First-principles data

| Compound | Symmetry | Functional | Result |
|---|---|---|---|
| CrZrTe4 | P2/m | r2SCAN+rVV10 | band centre from the Fermi level (filled shells, Te 5p) -2.41 eV |
| La6AsP4 | Cmcm | r2SCAN+rVV10 | shear modulus 33.2 GPa; Young's modulus 85.2 GPa; Poisson ratio 0.28; density 5.39 g/cm³; hydrostatic bulk modulus 65.4 GPa; universal anisotropy index 0.40 |